[r2SCAN+rVV10//rev-vdW-DF2] reaction 3 WOF4(g) + 3 CO(g) → W(s) + 2 WF6(g) + 3 CO2(g) (remark: this method missed its lab check, putting depositions too far uphill): electronic energy change of the reaction, ΔE = -1.84 eV, Gibbs free energy change at 200 °C for gaseous reactants and products each at 1 bar = -0.45 eV, Gibbs free energy change at 300 °C for gaseous reactants and products each at 1 bar = -0.21 eV, Gibbs free energy change at 400 °C for gaseous reactants and products each at 1 bar = 0.04 eV
[r2SCAN+rVV10] γ-InSe (R3m) doped with Sn on 6.25% of the In sites (1.1×10²¹ cm⁻³), bulk layered crystal, periodic array of neutral dopants, site beside 3 Se and 1 In (in its layer's upper half, along z), at the undoped r2SCAN+rVV10 lattice, a competing form, site symmetry m (remark: not checked against measurements): ΔE relative to the most stable form with 3m site symmetry = -0.01 eV, average Sn nearest-neighbor distance = 2.763 Å, shortest Sn nearest-neighbor distance = 2.670 Å, maximum Sn–ligand bond length = 2.965 Å, Sn off-center displacement = 0.27 Å
[HSE06 on r2SCAN+rVV10 geometries] Sr/Ti co-substituted AlN in the layered hexagonal phase, kept flat, with cation-site fractions of 8.33% and 8.33%, respectively, cell and ions relaxed to zero stress, single Al40Sr4Ti4N48 SQS cell (remark: not checked against measurements): ΔE vs. wurtzite (B4) = 258.7 meV per formula unit
[r2SCAN meta-GGA] amorphous oxide with a metal composition of In:Ga:Zn = 2:3:1, H atom (of a hydroxyl; nearest O at 0.989 and 1.85 Å; its O has Ga at 1.90 Å (which has 4 O), In at 2.24 Å (6 O), In at 2.57 Å (4 O)) at interstitial H (charge -1; as a hydroxyl; nearest metals Ga at 2.4 Å, Ga at 2.8 Å, Zn at 2.8 Å, In at 2.9 Å and In at 3.1 Å) (remark: such values missed their lab check, which had only other elements; a learned potential made the glass; it may ionize in a larger cell; metals trap two of the electrons, and in HSE06 such forms are almost never as stable as charge +1; includes a lasting rearrangement of the glass): C_Q (e²qQ/h) of ²H = 0.227 MHz, electric-field-gradient (EFG) asymmetry η = 0.08
[r2SCAN meta-GGA] wurtzite GaN (P63mc), Be on Ga's site next to interstitial Li, charge 0: Bader charge on a single Ga atom at 3.6 Å from the defect centre = 1.59 e, Bader charge on a single Ga atom at 3.9 Å from the defect centre = 1.61 e, Bader charge on a single Ga atom at 4.0 Å from the defect centre = 1.61 e
[r2SCAN meta-GGA] amorphous GaZnO_x (Ga/Zn = 2/1), Ga atom (bonded to 4 O; 3.20 Å from the defect) at an O vacancy holding two H (charge 0; as two H on metals; the missing O was bonded to 2 Ga and 2 Zn; nearest metals Zn at 1.7 Å, Ga at 2.0 Å, Ga at 2.2 Å, Zn at 2.4 Å and Zn at 3.5 Å) (remark: not checked against measurements; a learned potential made the glass; with the core hole its sign may differ): initial-state Ga 1s core-level shift (CLS) from the mean Ga binding energy in the defect-free film = -0.20 eV, ΔEB(Ga 1s, initial state) with respect to the same site in the defect-free cell = 0.04 eV
[HSE06 hybrid DFT] SiO2/4H-SiC(11-20) interface, C atom (bonded to 4 Si at 1.85 to 1.91 Å; 3.1 Å from the defect's centre; 6.8 Å into the 4H-SiC from the other interface) at Si on C's site (charge +1; spin moment 1 μB; 6.9 Å into the 4H-SiC from the interface) in a stack (remark: one small model of the interface): C IAO charge (ground state) = -1.02 e
[r2SCAN-D4//ωB97X-D3(BJ)] reaction of MoCl3F with HF to form MoCl2F2 and HCl in the gas phase (remark: the same calculation in ωB97M-V missed its lab check on activation energies): ΔH‡(298 K) relative to separated reactants on the triplet surface = 30.2 kJ mol⁻¹
[r2SCAN meta-GGA] Nb on Ru's site in amorphous Ru50Ti50, mean over sites (remark: not checked against measurements; a learned potential made the glass; sites were chosen for an easy hop of the host's atom): binding energy with an adjacent ruthenium vacancy, positive when binding is favorable = -0.18 eV
[rev-vdW-DF2] Ir in place of one Al atom in the top plane of the Al/Rh-terminated RhAl(110) surface: h_Ir above the clean-surface top atomic plane = -0.01 Å, off-site displacement of Ir = 0.01 Å, distance between Ir and the closest Rh atom = 2.64 Å, distance between Ir and the closest Al atom = 2.81 Å, net charge on iridium (Bader partitioning) = -0.60 e, max. host atom displacement = 0.18 Å
[DFT (PBEsol)] Ce-substituted Pca2₁ ZrO2, 12.5% of cation sites, 0% biaxially strained (001) film, disorder represented by a single Zr28Ce4O64 SQS, concerted polarization flip along the tetragonal pathway (remark: the same calculation in r2SCAN+rVV10 missed its lab check; real films switch at far lower fields): intrinsic coercive field from the maximum slope of the switching path, forward = 6.6 MV/cm, backward-switching intrinsic Ec, from the steepest gradient of the energy–polarization path = 6.1 MV/cm
[r2SCAN+rVV10 with PBEsol's Born charges and ε∞] perovskite (SrTiO3)_8 containing 6 Sr-site Ca and 6 Ti-site Zr, one special quasirandom structure, stress-free geometry, space group P1, pseudocubic a ≤ b ≤ c, mechanically clamped single domain at 0 K (remark: this method missed its lab check; the perovskite cell's tilts and polarity may come from its cation order; the cell is polar, so this may be a frozen ferroelectric's response; omits the quantum motion that keeps real SrTiO3 non-polar): lowest principal static k-value = 29.9, intermediate principal component of the diagonalized static dielectric tensor = 43.0, ε_static (largest eigenvalue) = 65.9
[HSE06 hybrid DFT] c-Si, Au–In defect pair (AuSi–InSi), energetically preferred configuration in each charge state (remark: the spin is unsure): V_rel (q = 0) = 14.7 Å3, rate of change of formation energy with (001) in-plane biaxial tensile strain at charge 0 = -113 meV/%, strain derivative of the defect formation energy for uniaxial stress along [110] (tensile strain positive), charge state 0, minimum over defect orientations = -91 meV/%, highest slope of formation energy vs. tensile strain among defect orientations, uniaxial stress along [110], charge 0 = -14 meV/%
[LC-ωPBE-D3(BJ)/SMD//B3LYP-D4 with no outer waters] the aqueous conversion of [Ti(C6H13NO3)(OH)2] (distorted octahedral, singlet, ligand bound by 2 alcohol O, 1 alcohol OH and 1 amine N, protonated at coordinated alcohol O) to [Ti(C6H12NO3)(OH)] (trigonal bipyramidal, singlet, ligand bound by 3 alcohol O and 1 amine N), balanced by liquid water; ligand, in any protonation state: triethanolamine (remark: not checked against measurements): standard Gibbs free energy change at 25 °C = -19.8 kJ mol⁻¹
[DD-PBE0 on HSE06 geometries] m-HfO2, Si–W defect pair (SiHf–WHf), charge -1, spin 1/2, about C1 symmetry, nucleus: W with 7 O at 2.04 to 2.18 Å, part of the defect and with the most spin (remark: transition-metal guests' couplings missed their lab check; may be spin-contaminated; the orbital term is left out, and may be large; the isotropic part lacks core polarization): ¹⁸³W anisotropic HFCC (A∥ − A_iso)/2 = -18.6 MHz
[HISS] rhombohedral LaAlO3 (R-3c), Al vacancy (VAl), total spin moment of 1 μB in the -2 charge state and 0 μB in the -3 charge state (remark: one charge is never the lowest (negative U); such barriers missed their lab check, and real ones can be far lower): Eb,n (classical, CC diagram, q = -2 before capture) = 1.41 eV